Within DFT (r2SCAN), TaNbS [P4/nmm] is found to have a formation energy from the elements of -0.69 eV per atom.

Sc₈InSe₆S₆ [C2/m] was studied in DFT (r2SCAN), where its bulk modulus B equals 31 GPa.

Within r2SCAN+rVV10, Cr₃Te₄ [P3̄m1] (remark: the magnetic order is undecided) is found to have a magnetic moment of 1.43 Bohr magnetons per atom. In experiments on Cr3Te4 (monoclinic, C2/m), the saturation moment per atom is 0.986 μB.

RaSnAs2 [I4/mcm] was studied in r2SCAN+rVV10, where its volume per atom equals 29.7 Å³ per atom.

Within DFT (r2SCAN), Be₂Ga₂Al₄O₁₁ [C2/c] is found to have a volume per atom of 8.9 Å³ per atom.

Within DFT (r2SCAN), Lu₃CuSiSe₇ [P6₃] is found to have a magnetic moment of 0.00 Bohr magnetons per atom.

Cu₂BeSiTe₄ [I4̄2m] was studied in DFT (r2SCAN), where its volume per atom equals 25.1 Å³ per atom.

MnGeO3(SO4) [P-3] was studied in r2SCAN+rVV10, where its mass per unit volume equals 4.30 g cm⁻³, its energy above the convex hull of competing phases equals 81 meV per atom and its crystal binding energy relative to isolated atoms equals 4.69 eV per atom.

MoPd [P4/nmm] was studied in DFT (PBEsol), where its shear modulus of elasticity equals 74 GPa and its tensile modulus equals 202 GPa.

Within DFT (r2SCAN), Sc₂Zr₂C₂NHF [R3m] is found to have a magnetic moment of 0.00 Bohr magnetons per atom.

Within band alignment (HSE06, as a correction to r2SCAN+rVV10), Li₂BeGeSe₄(100) surface [I4̄] (against: water) (remark: a learned potential puts a cut that couldn't be used 0.05 J/m² lower) is found to have a CBM energy above the H⁺/H₂ level at pH 7 (HSE06) of 0.13 eV, a depth of the valence band edge below the water oxidation level at pH 7 with the HSE06 hybrid functional of 1.48 eV and a HSE06 limiting driving force for water splitting at pH 7 on the most stable surface of 0.13 eV.

Within r2SCAN+rVV10, SiB₃₉P₄₀ [P4̄] is found to have a shear modulus of elasticity of 148 GPa and a tensile modulus of 344 GPa.

ScTe₂(210) surface [Pa3̄] was studied in r2SCAN+rVV10 (remark: perhaps lowered by a distortion), where its E_surf equals 0.33 J/m².

Mg₄Sb₂O₉(0001) surface [P3̄c1] was studied in DFT (r2SCAN), where its E_vac − E_VBM (semilocal DFT) equals 5.90 eV and its electron affinity χ from a semilocal functional equals 2.17 eV.

Within HSEsol, Pb₁₆PdZr₃Ti₁₂O₄₈ [Pm] is found to have a volume per atom of 13.0 Å³ per atom.

Within DFT (r2SCAN), CdZnSn₂O₆ [Pmc2₁] is found to have a magnetic moment of 0.00 Bohr magnetons per atom.

Within r2SCAN+rVV10, Rb4SrGd2ThO8 [C2/m] is found to have a mass per unit volume of 6.27 g cm⁻³, an energy above the convex hull of competing phases of 6 meV per atom and a crystal binding energy relative to isolated atoms of 5.57 eV per atom.

CaAg₃F₆(110) surface [Cmmm] was studied in DFT (r2SCAN) (remark: may be polar), where its E_surf equals 0.41 J/m².

Ti7Mo2C6Sb2 [C2/m] was studied in DFT (r2SCAN), where its formation energy from the elements equals -0.72 eV per atom.

NiPt₂GaSb₂ [P6₃/mmc] was studied in DFT (r2SCAN), where its shear modulus of elasticity equals 46 GPa and its tensile modulus equals 124 GPa.

Within r2SCAN+rVV10, PaO(BO₃) [Pmma] is found to have a formation energy from the elements of -3.31 eV per atom.

Within DFT (r2SCAN), the (10-17) surface of Zr5CN4 [R-3m] is found to have an E_surf of 1.88 J/m².

Within r2SCAN+rVV10, CrNb₄V₂SiO₂₀ [Pm] is found to have a magnetic moment of 0.00 Bohr magnetons per atom.

Within DFT (r2SCAN), Au3In2 [P-3m1] is found to have a mass per unit volume of 12.86 g cm⁻³, an energy above the convex hull of competing phases of 6 meV per atom, a crystal binding energy relative to isolated atoms of 3.23 eV per atom and a N(E_F) of 0.26 per eV per atom.

Within DFT (r2SCAN), TiP2 [Pnma] is found to have a magnetic moment of 0.00 Bohr magnetons per atom.

Na₈UO₆ [R3̄] was studied in hybrid DFT (HSE06), where its calculated band-gap energy equals 1.24 eV.

Within r2SCAN+U, RbFeAs₂O₇ [P2₁/c] is found to have a calculated band-gap energy of 3.01 eV.

Within r2SCAN+rVV10, Ba₃BiO₅ [Pmn2₁] is found to have a calculated minimum vertical gap between the valence and conduction bands of 2.25 eV.

IrV₂O₆ [P4₂/mnm] was studied in DFT (r2SCAN), where its shear modulus of elasticity equals 99 GPa and its tensile modulus equals 264 GPa.

Within HSE06, as a correction to r2SCAN+rVV10, Zn₃Ga₈O₃N₈HF(010) surface [Cmc2₁] is found to have an IP (HSE06) of 8.67 eV and a HSE06 electron affinity of the most stable surface of 6.19 eV.

Within DFT (r2SCAN), Ta₂Ru₃ [I4/mmm] is found to have a mass per unit volume of 14.15 g cm⁻³, an energy above the convex hull of competing phases of 103 meV per atom, a crystal binding energy relative to isolated atoms of 7.26 eV per atom and a N(E_F) of 0.51 per eV per atom.

Within DFT (r2SCAN), Ta₁₄AuS₂ [I4/mmm] is found to have a magnetic moment of 0.00 Bohr magnetons per atom.